Simulation summary

compound, space group, case, method, remark, result
Nb3Mo5, Im-3m, gap: HSE06, an index that was given by hand, with an index that was given by hand, "reticle-induced offset in best focus between two pitches 12.9 nm; layer thickness d (OD = 3, λ = 193 nm) 28 nm; dense-line contrast of the mask 89.6 %; film RI at 193 nm 1.15; imaginary refractive index k of the film at 193 nm 3.76"
ScSbS3, P2_1/m, (0 0 1)-oriented surface, r²SCAN+D4, -, γ_surf 0.1 J m⁻²
Cu2Te3, Pmma, -, r2SCAN, -, formation energy from the elements 0.0 eV per atom
double perovskite Ba2NiMoO6, -, -, HSE06 with independent particles, -, Vd (HSE06 bands) 17.5; electronic contribution to the relative permittivity from HSE06 bands at the independent-particle level 5.06; HSE06 absorption coefficient at 193 nm 38.09 per μm
cobalt pyrovanadate (Co2V2O7), P2_1/c, -, r²SCAN+U, -, formation energy from the elements -2.0 eV per atom
Au2SbS2, C2/m, -, r2SCAN, -, net magnetic moment μ 0.0 μB per atom
Pu3Al, Pm-3m, -, r2SCAN, -, largest site-resolved magnetic moment 5.37 Bohr magnetons; saturation magnetization 2.04 T; magnitude of the spin polarisation of the Fermi-level density of states 9 %; magnetic energy difference ΔE = E_other − EFM (lowest-energy other order) 104 meV per magnetic atom
Sc3CoGa5, Amm2, -, r2SCAN, -, largest site-resolved magnetic moment 0.98 Bohr magnetons; saturation magnetization 0.00 T; magnitude of the spin polarisation of the Fermi-level density of states 0.00 %; magnetic energy difference ΔE = E_other − EFM (lowest-energy other order) -29 meV per magnetic atom
LiGeSbTe3, P3m1, -, r²SCAN's bands fitted to HSE06's (with spin-orbit coupling), -, HSE06+SOC band gap of the bands used 0.63 eV
ordered Hg0.5Zn0.5S, P3m1, -, HSE06, -, calculated minimum direct energy gap 1.44 eV; calculated band gap with SOC 1.43 eV; ρ_calc 6.00 g/cm^3; signed distance to the hull of all other phases (positive above) 35 meV per atom
Sc2Sn2O7, Pmmn, -, r2SCAN, -, net magnetic moment μ 0.0 μB per atom
MnGeF6, Fm-3m, -, r²SCAN+U, -, net magnetic moment μ 0.0 μB per atom
YAl, Pm-3m, -, r2SCAN, -, fraction of the positive contribution to thermal expansion canceled by modes with negative Grüneisen parameters at room temperature (r2SCAN) 0.00 %; orientationally averaged coefficient of linear thermal expansion αL at room temperature from fully quasiharmonic r²SCAN calculations 13.3 ppm/°C
ScTiN2, R-3m, spin-orbit: if heavy, r2SCAN, -, "ρph(300 K) along the best-conducting direction (r2SCAN, SOC-corrected where applicable) 14.61 μΩ-cm; r2SCAN electrical resistivity anisotropy ratio (max/min, including any SOC correction) 1.07; electrical resistivity due to phonon scattering at 77 K in the Ziman approximation, using r2SCAN with any correction for spin-orbit interaction 0.74 μΩ-cm; phonon-limited TCR at room temperature (r2SCAN, including any SOC correction) 0.489 % per K; Drude relaxation time at room temperature (r2SCAN, with any spin-orbit correction) 9.7 fs; plasma frequency ωp (r²SCAN, with any spin-orbit correction) 5.74 eV"
potassium hexaboride (KB6), Pm-3m, -, r2SCAN, -, shear modulus G 113 GPa; elastic modulus (E) 266 GPa
ordered Cd0.5Zn0.5Se, P-4m2, -, r²SCAN+rVV10, -, net magnetic moment μ 0.0 μB per atom